With r2SCAN, we obtain for neutral interstitial S in orthorhombic Cd2Zn2S3Se (Fmm2) (32-atom cell, chemical potentials of the pure elements) a defect formation energy of 1.5 eV.
Calculations on a neutral Al-on-Ga antisite (site 4 of 4) in rhombohedral indium gallium aluminum arsenide InGa4Al2As7 (R3m) (42-atom cell, chemical potentials of the pure elements) with PBEsol yield a defect formation energy of -0.2 eV.
Calculations on the neutral Cl vacancy (site 1 of 2) in monoclinic Mn2Cl2BrI (Cm) (24-atom cell, chemical potentials of the pure elements) with rVV10 (remark: doubtful: the cell, or its vacuum, may be too small for this result) yield a defect formation energy of 3.7 eV.
With PBEsol, we obtain for a neutral Mg-on-Zn antisite (site 3 of 4) in MgCdZn4S6 (P3m1) (36-atom cell, from the pure elements) a defect formation energy of -1.2 eV.
Calculations on a neutral O vacancy (4-fold site) in Li2SiO3 (Cmc21) (36-atom cell, from the pure elements) with LDA (remark: doubtful: it includes the strain energy of another functional's geometry) yield a defect formation energy of 6.2 eV.
Calculations on the neutral W vacancy (6-fold site) in tetragonal tungsten boride W3B2 (P4/mbm) (W-rich case, periodic cell with 30 atoms) with HSE06 (remark: doubtful: it includes the strain energy of another functional's geometry) yield a defect formation energy of 1.9 eV.
Calculations on a neutral Rh-on-Ir antisite (site 2 of 3) in orthorhombic Ir5RhAl6 intermetallic (Cmmm) (36-atom cell, chemical potentials of the pure elements) with r²SCAN+SOC (remark: doubtful: it includes the strain energy of another functional's geometry) yield a defect formation energy of -0.3 eV.
Calculations on a neutral N interstitial in tetragonal platinum tin antimonide Pt9Sn2Sb (P4/mmm) (24-atom cell, chemical potentials of the pure elements) with r²SCAN+SOC (remark: doubtful: it includes the strain energy of another functional's geometry) yield a defect formation energy of 4.0 eV.
Calculations on a neutral Y vacancy in YZrSe3 (P-1) (30-atom cell, from the pure elements) with TM (remark: doubtful: it includes the strain energy of another functional's geometry) yield a defect formation energy of 3.6 eV.
Calculations on the neutral Hf vacancy (5-fold site) in monoclinic HfSnS3Te (Cm) (24-atom cell, chemical potentials of the pure elements) with rVV10 yield a defect formation energy of 5.3 eV.
Calculations on a neutral Al-on-As antisite in zinc-blende AlAs (F-43m) (54-atom cell, Al-rich) with PET-OMat-S+D3(BJ) (machine-learned potential) yield a defect formation energy of 2.9 eV.
Calculations on the neutral K vacancy in tetragonal potassium manganese chloride (I4/mcm) (30-atom cell, chemical potentials of the pure elements) with LDA (remark: doubtful: it includes the strain energy of another functional's geometry) yield a defect formation energy of 4.6 eV.